DFT results

Crystal & Symmetry & Case & Theory & DOS near E$_F$ (about ±0.2 eV) [states/eV per atom] \\
\hline
V$_2$S & No. 129 & atomically thin sheet, 3L & HSE06+D3(BJ) & 0.514 \\